[r²SCAN] AgTeF₆ (space group Fm3̄m, cubic), +2.4% isotropic strain within the (111) plane: wavenumber of the lowest-lying optical phonon at the Brillouin zone centre (negative if imaginary) = 31.88 cm⁻¹
[DD-RSH-CAM] Cs₂O₈IBr (space group I4̄m2, tetragonal), +1.5% isotropic strain within the (001) plane: calculated lowest direct bandgap = 8.213 eV
[PBEsol+SOC] AuCoSr₂P₂ (space group P6̄m2, hexagonal) (remark: doubtful): net magnetic moment μ = 0.20 μ_B/atom
[HSE06] Zn2SbTe (space group P-6m2): electronic DOS in a window of about ±0.2 eV centered on the Fermi energy = 0.279 states/eV per atom